Simulation summary

At the LAK on r2SCAN geometries level, an In atom (bonded to 5 O; to 6 O without the defect; 3.65 Å from the defect) at interstitial H (charge +1; as a hydroxyl; nearest metals Zn at 2.2 Å, Zn at 2.6 Å, In at 2.6 Å, In at 2.7 Å and In at 2.8 Å) in amorphous In-Ga-Zn oxide (In:Ga:Zn = 4:2:3) (remark: such values missed their lab check, which had only other elements; a learned potential made the glass; the sign means little, as η is near 1) shows a QCC C_Q for In-115 of -234 MHz.
According to rev-vdW-DF2 with HSE06 band edges, interstitial manganese (Mn_i) in alpha-trisilicon tetranitride (P31c, trigonal) (chemical potentials referenced to the elemental phases) (remark: a lower state may be missing; not checked against measurements) has an E_form (E_F at midgap) of 3.31 eV and a preferred defect charge q with the electron chemical potential at mid-gap of 1 e.
At the PBE0-D3(BJ)/SMD//B3LYP-D4 with no outer waters level, the aqueous conversion of [Fe(NH2OH)2(H2O)4]³⁺ (octahedral, sextet, ligand bound by 2 O on N, protonated at amine N ×2) to [Fe(NH2OH)2(H2O)5]³⁺ (capped octahedral, sextet, ligand bound by 2 O on N, protonated at amine N ×2) (balanced by liquid water; ligand, in any protonation state: hydroxylamine) (remark: not checked against measurements) shows a standard Gibbs energy change (ΔG°, 25 °C) of 41.7 kJ mol⁻¹.
According to PBEsol on r2SCAN geometries, substitutional Ge on the Ga site at the (11-20) prismatic stacking fault in hexagonal gallium mononitride (P63mc, hexagonal) (1/2[1-101] translation, in the +1 charge state) (remark: not checked against measurements) has a segregation energy at the site closest to the fault plane (negative = bound) of 0.026 eV and a minimum segregation energy among sites near the fault, negative if attractive of -0.114 eV.
According to RPBE at r2SCAN's lattice, the gold-carbon pair (Au_Si–C_Si) in elemental silicon (charge +1, Cs but nearly C3v symmetry, local vibrational mode: the highest of 2, mainly a stretch of Si-C) has a harmonic wavenumber for a supercell of 64 lattice sites with single-k-point sampling of 689 cm-1.
At the rev-vdW-DF2 level, H(ads) on RhAl(110), Al/Rh-terminated shows a shortest H-Rh distance (adsorbate H, surface Rh) of 1.85 Å and a shortest H-Al distance (adsorbate H, surface Al) of 2.00 Å.
According to harmonic transition-state theory on RPBE//rev-vdW-DF2, the reaction Zn(C2H5)(dmap)* → Zn(dmap)* + C2H5* on Ni(111) (dmap: 1-dimethylamino-2-propoxide) has a decadic logarithm of the forward rate coefficient in s⁻¹ at 200 °C of 6.6, a decadic logarithm of the forward rate coefficient in s⁻¹ at 300 °C of 7.6, a decadic logarithm of the forward rate coefficient in s⁻¹ at 400 °C of 8.3, a log10 k_b (s⁻¹ per site, unit coverages) at 300 °C of 7.6 and a log10 of the fraction of gas-phase collisions with the surface that lead to reaction at 300 °C of -9.1.
At the rev-vdW-DF2 level, splitting off of C from adsorbed CNH, leaving adsorbed NH, on Si-terminated tetragonal WSi2(112) (remark: the surface itself rearranges; the barrier may be too low, as DFT didn't follow the whole path) shows a C–N distance in the transition state, breaking bond of 2.16 Å, a TS imaginary mode frequency with a frozen slab (absolute value) of 199 cm-1, a net adsorbate charge at the transition state from Bader analysis of -2.83 e and a change in forward activation energy on including zero-point energy of -0.09 eV.
At the optB88-vdW//rev-vdW-DF2 level, the reaction CH3CHCHCH2* → CH2CHCHCH2* + H* on Ru(10-11) (remark: the same calculation in rev-vdW-DF2 missed its lab check) shows an E_a from the adsorbed reactant of 0.38 eV.
According to ωB97M-V//ωB97X-D3(BJ), the gas-phase dissociation BiOF⁻ → BiF⁻ + O (remark: not checked against measurements) has a dissociation energy D_0 of 3.85 eV.
At the rev-vdW-DF2 level, Mo(PF2)(PF3)2_ads on molybdenum (110) shows an adsorbate net charge from Bader charge analysis of -1.06 e, a change in work function due to adsorption of one adsorbate per 1.75 nm² of 0.46 eV and a highest harmonic vibrational frequency of the adsorbate of 803 cm-1.
At the RPBE//r2SCAN+rVV10 level, H2 adsorbed on TiN(111), with a full layer of O in the places of the next N, and H on one O in three, carrying the product of O-H* + RuO4 → O* and (RuO4·H)* (cell footprint 0.93 nm²) (remark: not checked against measurements; a structure isn't fully relaxed; includes a rearrangement of the surface; the adsorbed molecule has a nearly broken bond; the reference surface relaxed to a lower form) shows a molecular E_ads, negative for exothermic adsorption of -1.04 eV.